Calculated properties

With scalar-relativistic ωB97M-V, we obtain for a pair of neutral Lu and Tl atoms in vacuum (lowest electronic state found, head-on collision, by centre-of-mass energy) (remark: not checked against measurements; lacks spin-orbit coupling, which matters here) a minimum internuclear distance at a collision energy of 1 eV of 2.258 angstrom, a minimum internuclear distance at a collision energy of 3 eV of 2.107 angstrom, a minimum internuclear distance at a collision energy of 10 eV of 1.852 angstrom, a minimum internuclear distance at a collision energy of 30 eV of 1.576 angstrom and a minimum internuclear distance at a collision energy of 100 eV of 1.270 angstrom.

Calculations on an isolated pair of neutral Na and Re atoms (lowest electronic state found, head-on collision, by centre-of-mass energy) with scalar-relativistic CCSD(T) (remark: not checked against measurements; lacks spin-orbit coupling, which matters here) yield a minimum internuclear distance at a collision energy of 3 eV of 1.949 angstrom, a minimum internuclear distance at a collision energy of 10 eV of 1.579 angstrom, a minimum internuclear distance at a collision energy of 30 eV of 1.287 angstrom and a minimum internuclear distance at a collision energy of 100 eV of 0.992 angstrom.

With scalar-relativistic Hartree-Fock, we obtain for a pair of neutral K and Ru atoms in vacuum (lowest electronic state found, head-on collision, by centre-of-mass energy) (remark: not checked against measurements) a minimum internuclear distance at a collision energy of 1000 eV of 0.572 angstrom and a minimum internuclear distance at a collision energy of 3000 eV of 0.3909 angstrom.

With scalar-relativistic PBE0, we obtain for an isolated pair of neutral Ca and Ge atoms (lowest electronic state found, head-on collision, by centre-of-mass energy) (remark: not checked against measurements) a minimum internuclear distance at a collision energy of 1 eV of 2.079 angstrom, a minimum internuclear distance at a collision energy of 3 eV of 1.888 angstrom, a minimum internuclear distance at a collision energy of 10 eV of 1.581 angstrom, a minimum internuclear distance at a collision energy of 30 eV of 1.304 angstrom, a minimum internuclear distance at a collision energy of 100 eV of 1.014 angstrom and a minimum internuclear distance at a collision energy of 300 eV of 0.751 angstrom.

With scalar-relativistic CCSD(T), we obtain for a pair of neutral Y and W atoms in vacuum (lowest electronic state found, head-on collision, by centre-of-mass energy) (remark: not checked against measurements) a minimum internuclear distance at a collision energy of 300 eV of 0.939 angstrom and a minimum internuclear distance at a collision energy of 1000 eV of 0.699 angstrom.

Calculations on a pair of neutral S and Ir atoms in vacuum (lowest electronic state found, head-on collision, by centre-of-mass energy) with scalar-relativistic Hartree-Fock (remark: not checked against measurements) yield a minimum internuclear distance at a collision energy of 300 eV of 0.827 angstrom, a minimum internuclear distance at a collision energy of 1000 eV of 0.590 angstrom and a minimum internuclear distance at a collision energy of 3000 eV of 0.4161 angstrom.

With scalar-relativistic ωB97M-V, we obtain for a pair of neutral Ta and Ir atoms in vacuum (lowest electronic state found, head-on collision, by centre-of-mass energy) (remark: not checked against measurements; lacks spin-orbit coupling, which matters here) a minimum internuclear distance at a collision energy of 1 eV of 1.722 angstrom, a minimum internuclear distance at a collision energy of 3 eV of 1.677 angstrom, a minimum internuclear distance at a collision energy of 10 eV of 1.572 angstrom, a minimum internuclear distance at a collision energy of 30 eV of 1.416 angstrom and a minimum internuclear distance at a collision energy of 100 eV of 1.198 angstrom.

Calculations on a pair of neutral Mg and Te atoms in vacuum (lowest electronic state found, head-on collision, by centre-of-mass energy) with scalar-relativistic LDA (remark: not checked against measurements) yield a minimum internuclear distance at a collision energy of 1000 eV of 0.530 angstrom.

Calculations on a pair of neutral F and Br atoms in vacuum (lowest electronic state found, head-on collision, by centre-of-mass energy) with scalar-relativistic CCSD(T) (remark: not checked against measurements) yield a minimum internuclear distance at a collision energy of 1 eV of 1.393 angstrom, a minimum internuclear distance at a collision energy of 3 eV of 1.333 angstrom, a minimum internuclear distance at a collision energy of 10 eV of 1.210 angstrom, a minimum internuclear distance at a collision energy of 30 eV of 1.050 angstrom, a minimum internuclear distance at a collision energy of 100 eV of 0.846 angstrom and a minimum internuclear distance at a collision energy of 300 eV of 0.644 angstrom.

Calculations on an isolated pair of neutral Ca and Bi atoms (lowest electronic state found, head-on collision, by centre-of-mass energy) with scalar-relativistic MP2 (remark: not checked against measurements) yield a minimum internuclear distance at a collision energy of 300 eV of 0.905 angstrom, a minimum internuclear distance at a collision energy of 1000 eV of 0.650 angstrom and a minimum internuclear distance at a collision energy of 3000 eV of 0.4563 angstrom.

Calculations on a pair of neutral As and Os atoms in vacuum (lowest electronic state found, head-on collision, by centre-of-mass energy) with scalar-relativistic CCSD(T) (remark: not checked against measurements) yield a minimum internuclear distance at a collision energy of 1000 eV of 0.673 angstrom.

Calculations on an isolated pair of neutral Y and Os atoms (lowest electronic state found, head-on collision, by centre-of-mass energy) with scalar-relativistic MP2 (remark: not checked against measurements; lacks spin-orbit coupling, which matters here; far from CCSD(T), as second order isn't enough) yield a minimum internuclear distance at a collision energy of 1 eV of 1.666 angstrom, a minimum internuclear distance at a collision energy of 3 eV of 1.629 angstrom and a minimum internuclear distance at a collision energy of 10 eV of 1.530 angstrom.